Computed values

SevenNet-l3i5 (machine-learned potential) run on LaLuF6 (P2/m) finished: atomic volume = 15.9 Å3/atom
DFT-PBEsol run on GaIn₂PAs₂ (No. 156) (remark: without LO-TO splitting) finished: highest phonon wavenumber at q = 0 (without LO–TO splitting) = 339 cm⁻¹
PET-OMAD-S (machine-learned potential) run on PtHgPb (Imma) finished: atomic volume = 21.7 Å3/atom
PET-OMat-S (machine-learned potential) run on TaNbO₅ (No. 6), uniaxially strained by +2% along [001] finished: atomic volume = 14.3 Å3/atom